YbCuSb (P6$_{3}$/mmc), Zn replacing Cu ($\mathrm{Zn_{Cu}}$), substituted fraction x = 1/8 by r2SCAN meta-GGA => lattice constant a 4.432 Å, unit-cell edge length c 7.909 Å, mean dopant–neighbour distance over the 3 closest atoms 2.604 Å, per-atom volume change ΔV/V$_{0}$ 0.577 %
Ca$_{2}$MgAl$_{3}$ (R$\bar{3}$m) by r2SCAN meta-GGA => lattice constant a 5.779 Å, unit-cell edge length c 14.06 Å
Ta$_{4}$Mo$_{3}$Ir (Pmmm) by r2SCAN meta-GGA => lattice constant a 3.226 Å, length of lattice vector b 4.527 Å, unit-cell edge length c 9.028 Å
Hf$_{4}$C$_{3}$Sb (P6$_{3}$/mmc) by r2SCAN meta-GGA => lattice constant a 3.344 Å, unit-cell edge length c 24.53 Å
MgTi$_{2}$O$_{5}$ (C2/c), Sc replacing Ti ($\mathrm{Sc_{Ti}}$), substituted fraction x = 1/12 by HSE06 hybrid DFT => lattice constant a 10.04 Å, length of lattice vector b 5.124 Å, unit-cell edge length c 7.044 Å, mean dopant–neighbour distance over the 5 closest atoms 2.066 Å, per-atom volume change ΔV/V$_{0}$ 1.648 %
bandylite (H$_{4}$CuBO$_{4}$Cl) by r2SCAN meta-GGA => lattice constant a 6.131 Å, unit-cell edge length c 5.670 Å [measured: a = 6.14, c = 5.58 Å (bandylite)]
KSn2I5 (Fmmm), Pb substituting for Sn, 1 in 8 by r2SCAN meta-GGA (remark: doubtful: the cells may differ in a second way, such as a distortion that only some of them made, so their differences needn't come from the stated change) => lattice constant a 12.92 Å, length of lattice vector b 12.70 Å
Hf4ZrS10 (P-3m1), Ta substituting for Hf (site 2 of 2), 1 in 12 by r2SCAN+D3(BJ) => lattice constant a 3.618 Å, unit-cell edge length c 29.34 Å, mean dopant–neighbour distance over the 6 closest atoms 2.486 Å, per-atom volume change ΔV/V$_{0}$ -1.121 %
M-type LuTaO$_{4}$ (C2/c), Re replacing Lu ($\mathrm{Re_{Lu}}$), substituted fraction x = 1/4 by HSE06 hybrid DFT => lattice constant a 6.890 Å, length of lattice vector b 10.94 Å, unit-cell edge length c 4.959 Å, mean dopant–neighbour distance over the 8 closest atoms 2.350 Å, per-atom volume change ΔV/V$_{0}$ -0.952 %
ordered Fe$_{3}$Sn$_{0.5}$Si$_{0.5}$ (P4/mmm), Sb replacing Sn ($\mathrm{Sb_{Sn}}$), substituted fraction x = 1/4 by GGA-PBEsol => lattice constant a 3.962 Å, unit-cell edge length c 5.972 Å, mean dopant–neighbour distance over the 14 closest atoms 2.688 Å, per-atom volume change ΔV/V$_{0}$ -0.234 %
Ru3PtAl4 (Pmmm), Ge substituting for Al (next to 6 Al, 2 Pt and 6 Ru), 1 in 16 by r2SCAN meta-GGA => lattice constant a 3.042 Å, length of lattice vector b 4.189 Å, unit-cell edge length c 8.442 Å, mean dopant–neighbour distance over the 14 closest atoms 2.775 Å, per-atom volume change ΔV/V$_{0}$ 0.116 %
CuB2SnO6 (P-1, No. 2) by r2SCAN meta-GGA => lattice constant a 4.659 Å, length of lattice vector b 4.694 Å, unit-cell edge length c 5.507 Å